NbWO4 (F222) by DFT (LDA) → density of states within about 0.4 eV of the Fermi level 0.238 states/eV per atom, energy of mixing from NbO2 and WO2 in the I41/amd structure -19.95 meV/atom
InScO<sub>3</sub> (R-3, No. 148) by RPBE (remark: doubtful: it includes the strain energy of another functional's geometry) → formation energy -2.3 eV per atom